Calculated properties

formula, space group, case, theory, result
PdNi₂Al, #123, -, r2SCAN+rVV10, density of states N(E) averaged over approximately EF ± 0.2 eV 0.597 states/eV per atom; average vF 3.274 10⁵ m/s; degree of spin polarisation around EF -64.91 %; maximum local spin moment 0.446 μB
Cr3Si-type Nb₃Rh, -, +1% uniaxial strain parallel to [110], optB88-vdW, density of states N(E) averaged over approximately EF ± 0.2 eV 0.824 states/eV per atom; strain energy per atom 0.894 meV atom⁻¹; axial stress under uniaxial loading (tensile positive) 1.871 GPa
Cu3Al5, P2/m, -, HSE12s+SOC, density of states N(E) averaged over approximately EF ± 0.2 eV 0.280 states/eV per atom
VNi₂, #63, -, r2SCAN meta-GGA, density of states N(E) averaged over approximately EF ± 0.2 eV 0.684 states/eV per atom; degree of spin polarisation around EF 0.32 %; maximum local spin moment 0.510 μB